{"formula": "Ba2MgPd3Sb4 (barium magnesium palladium antimonide)", "sg": "P-4m2", "xc": "r2SCAN+rVV10", "reflectance dip wavelength [nm]": 520, "dip reflectivity R_dip [%]": 29}
{"formula": "Y-Ag-Al compound YAg2Al2", "sg": "I4/mmm", "xc": "r2SCAN", "reflectance dip wavelength [nm]": 460, "dip reflectivity R_dip [%]": 36}
{"formula": "Ni-Au-In compound NiAuIn2", "sg": "Imm2", "xc": "r2SCAN", "reflectance dip wavelength [nm]": 420, "dip reflectivity R_dip [%]": 52}
{"formula": "Ba-Mg-Cu compound BaMg3Cu", "sg": "Pm-3m", "xc": "r2SCAN", "reflectance dip wavelength [nm]": 510, "dip reflectivity R_dip [%]": 53}
{"formula": "Y-Zr-Ir compound YZr4Ir5", "sg": "P4/mmm", "xc": "r2SCAN", "reflectance dip wavelength [nm]": 510, "dip reflectivity R_dip [%]": 36}
{"formula": "SrGaSi (strontium gallium silicide)", "sg": "P-6m2", "xc": "r2SCAN", "reflectance dip wavelength [nm]": 630, "dip reflectivity R_dip [%]": 30}
{"formula": "V-Mo-Fe compound V2MoFe", "sg": "P4/mmm", "xc": "r2SCAN", "reflectance dip wavelength [nm]": 740, "dip reflectivity R_dip [%]": 56}
{"formula": "Mg-Ni-Au compound Mg3NiAu4", "sg": "P4/mmm", "xc": "r2SCAN", "reflectance dip wavelength [nm]": 580, "dip reflectivity R_dip [%]": 72}
{"formula": "Ca5Au2Ge2", "sg": "Cmce", "xc": "r2SCAN", "reflectance dip wavelength [nm]": 570, "dip reflectivity R_dip [%]": 33}
{"formula": "NbS4I", "sg": "C2/c", "xc": "r2SCAN+rVV10", "reflectance dip wavelength [nm]": 530, "dip reflectivity R_dip [%]": 20}
{"formula": "La-Pt-Bi compound La3Pt3Bi4", "sg": "I-43d", "xc": "r2SCAN+rVV10", "reflectance dip wavelength [nm]": 440, "dip reflectivity R_dip [%]": 43}
{"formula": "Mg-Rh-Cu compound Mg8RhCu2", "sg": "C2/m", "xc": "r2SCAN", "reflectance dip wavelength [nm]": 630, "dip reflectivity R_dip [%]": 67}
{"formula": "DyCu2Ge2 (dysprosium copper germanide)", "sg": "I4/mmm", "xc": "r2SCAN", "reflectance dip wavelength [nm]": 510, "dip reflectivity R_dip [%]": 44}
{"formula": "Ti-Pd-Au compound TiPdAu4", "sg": "C2/m", "xc": "r2SCAN", "reflectance dip wavelength [nm]": 550, "dip reflectivity R_dip [%]": 57}
{"formula": "Sc2PTe", "sg": "R-3m", "xc": "r2SCAN", "reflectance dip wavelength [nm]": 500, "dip reflectivity R_dip [%]": 31}
{"formula": "Mn-Ir-Pt-Al compound MnIrPtAl", "sg": "I-4m2", "xc": "r2SCAN", "reflectance dip wavelength [nm]": 700, "dip reflectivity R_dip [%]": 52}
{"formula": "Al3TiN4 (aluminum titanium nitride)", "sg": "Pm-3m", "xc": "r2SCAN", "reflectance dip wavelength [nm]": 610, "dip reflectivity R_dip [%]": 0.0}
{"formula": "Ac4B4Br5", "sg": "C2/m", "xc": "r2SCAN+rVV10", "reflectance dip wavelength [nm]": 640, "dip reflectivity R_dip [%]": 22}
{"formula": "Hf3NiRh2Ga2Al", "sg": "Amm2", "xc": "r2SCAN", "reflectance dip wavelength [nm]": 560, "dip reflectivity R_dip [%]": 50}
{"formula": "Mg-Zn-Ga compound Mg2ZnGa", "sg": "P4/mmm", "xc": "r2SCAN", "reflectance dip wavelength [nm]": 580, "dip reflectivity R_dip [%]": 65}
{"formula": "BaCaCuGe3 (barium calcium copper germanide)", "sg": "Fmmm", "xc": "r2SCAN", "reflectance dip wavelength [nm]": 410, "dip reflectivity R_dip [%]": 39}
{"formula": "Ba3O2F", "sg": "Immm", "xc": "r2SCAN", "reflectance dip wavelength [nm]": 500, "dip reflectivity R_dip [%]": 0.0}
{"formula": "PrIr3B2 (praseodymium iridium boride)", "sg": "P6/mmm", "xc": "r2SCAN", "reflectance dip wavelength [nm]": 420, "dip reflectivity R_dip [%]": 43}
{"formula": "Ca-Au-Bi compound Ca2Au9Bi", "sg": "R-3m", "xc": "r2SCAN", "reflectance dip wavelength [nm]": 540, "dip reflectivity R_dip [%]": 56}
{"formula": "Li3Ba2HgSb4 (lithium barium mercury antimonide)", "sg": "P-4m2", "xc": "r2SCAN+rVV10", "reflectance dip wavelength [nm]": 740, "dip reflectivity R_dip [%]": 30}
{"formula": "Ba-Pd compound Ba5Pd6", "sg": "Cmmm", "xc": "r2SCAN", "reflectance dip wavelength [nm]": 490, "dip reflectivity R_dip [%]": 39}
{"formula": "Mg-Ag-In compound Mg3Ag6In2", "sg": "C2/m", "xc": "r2SCAN", "reflectance dip wavelength [nm]": 720, "dip reflectivity R_dip [%]": 63}
{"formula": "Ba3Cu2P4 (barium copper phosphide)", "sg": "C2/m", "xc": "r2SCAN", "reflectance dip wavelength [nm]": 630, "dip reflectivity R_dip [%]": 33}
{"formula": "EuFeOSe", "sg": "P4/nmm", "xc": "r2SCAN", "reflectance dip wavelength [nm]": 460, "dip reflectivity R_dip [%]": 15}
{"formula": "Sc-Mg-Cu-In compound ScMgCu4In2", "sg": "P4/mmm", "xc": "r2SCAN", "reflectance dip wavelength [nm]": 430, "dip reflectivity R_dip [%]": 46}
{"formula": "Ca3Pt2Zn2P4 (calcium platinum zinc phosphide)", "sg": "P-3m1", "xc": "r2SCAN", "reflectance dip wavelength [nm]": 520, "dip reflectivity R_dip [%]": 23}
{"formula": "PdCuZnAl", "sg": "P4mm", "xc": "r2SCAN", "reflectance dip wavelength [nm]": 470, "dip reflectivity R_dip [%]": 37}